Calculated properties

Calculations on Ac2SeH4 [R-3m] with SevenNet-0 (machine-learned potential) yield a frequency of the lowest Γ-point optical mode (negative values denote imaginary frequencies) of 57.43 cm⁻¹.